DFT results

tetragonal GeSi4C5 (I-4m2), with the lattice vectors of SnSi4C5
functional: DFT-r2SCAN
calculated E_gap: 1.7 eV

trigonal DyNi2O6 (P-31m)
functional: PBEsol+U
net spin moment: 0.7 μB/atom